AM05 gives Ta substituting for Mo in γ-MoC (space group P-6m2) (1 in 18) a density of states within about 0.4 eV of the Fermi level of 0.263 states/eV per atom.
SCAN+rVV10 predicts that rhombohedral W3NbS8 (space group R-3m) has a density of states within about 0.4 eV of the Fermi level of 0.367 states/eV per atom.
r2SCAN+rVV10 predicts that lead substituting for aluminum in monoclinic AlNi4 (space group C2/m) (site fraction 1/6) has a density of states within about 0.4 eV of the Fermi level of 1.271 states/eV per atom.
PBEsol gives platinum substituting for molybdenum in Cr3Si-type SnMo3 (site fraction 1/24) a density of states within about 0.4 eV of the Fermi level of 0.635 states/eV per atom.
HISS predicts that tetragonal AlFeSi (space group I4mm) has a density of states within about 0.4 eV of the Fermi level of 0.109 states/eV per atom, a spin polarisation near the Fermi level of 95.80 % and a largest spin moment on one atom of 1.557 μB.
HSE06 gives tetragonal ordered Sr0.5Ca0.5IrSi (space group P4mm) a density of states within about 0.4 eV of the Fermi level of 0.384 states/eV per atom.
PBEsol gives a neutral scandium monovacancy (next to 3 C) in rhombohedral Sc8C3Se4O (space group R-3m) (32-atom simulation cell) a density of states within about 0.4 eV of the Fermi level of 0.217 states/eV per atom.
AM05 gives a neutral Ag-on-Au antisite in AuAg2Sn (space group P4/mmm) (32-atom cell) a density of states within about 0.4 eV of the Fermi level of 0.310 states/eV per atom.
HSE06 predicts that a neutral silicon monovacancy in orthorhombic Ni2Pd4Ge2Si (space group Amm2) (36-atom simulation cell) has a density of states within about 0.4 eV of the Fermi level of 0.270 states/eV per atom.
HISS gives Ag substituting for Rh (site 1 of 2) in SrRh2 (space group P63/mmc) (12.5% Ag) a density of states within about 0.4 eV of the Fermi level of 0.535 states/eV per atom.
r2SCAN+rVV10 gives rhenium substituting for cobalt (12-fold site) in hexagonal Al5Co2 (space group P6_3/mmc) (site fraction 1/8) a density of states within about 0.4 eV of the Fermi level of 0.363 states/eV per atom.
r2SCAN+SOC predicts that trigonal RuZr6Te2 (space group P31m) has a density of states within about 0.4 eV of the Fermi level of 0.736 states/eV per atom.
LDA gives orthorhombic GaPd4La (space group Cmmm) a density of states within about 0.4 eV of the Fermi level of 0.359 states/eV per atom.
HSE06 gives monoclinic Sc4SbTe4 (space group C2/m) a density of states within about 0.4 eV of the Fermi level of 0.272 states/eV per atom.
r2SCAN predicts that Mn substituting for V (12-fold site) in V3Mo3B4 (space group C2) (1 in 9) has a density of states within about 0.4 eV of the Fermi level of 0.393 states/eV per atom, a spin polarisation near the Fermi level of 3.38 %, a net spin moment of the cell of 3.433 μB and a largest spin moment on one atom of 2.936 μB.
r2SCAN predicts that iron substituting for iridium in cubic PtIrMo6 (space group Pm-3) (site fraction 1/4) has a density of states within about 0.4 eV of the Fermi level of 0.939 states/eV per atom, a spin polarisation near the Fermi level of -1.45 %, a net spin moment of the cell of 3.457 μB and a largest spin moment on one atom of 2.824 μB.